compound	space group	theory	result
As2 O6 Rb2 Sn1	P3̄m1, no. 164	r²SCAN+rVV10	bulk modulus B 65 GPa
Ca1 Mg2 Sb2	P3̄m1, no. 164	PBEsol, with the gap widened to HSE06's	ion-clamped dielectric constant (Eg increased to the HSE06 value) 9.6; ε_static (Eg widened to the HSE06 value) 16.8
La3 S1 Te2	P3̄m1, no. 164	r²SCAN+rVV10	magnetic moment 0.0 μB/atom
K₂PbO₃ (potassium metaplumbate)	Cmc2₁, no. 36	a photodiode's simulation (drift-diffusion, with HSE06's gap and AMSET on r²SCAN's bands)	photodetector bandwidth 1.28 GHz; efficiency-bandwidth product 1.28 GHz; saturation current density J_sat 59.8 A/cm²; QE at 193 nm 100 %